We ran HSE06+SOC on holes in AgAsTeO6 in P-31c and found that its peak relaxation-time-normalized power factor at 900 K is 72 ×10¹⁰ W/(m K² s).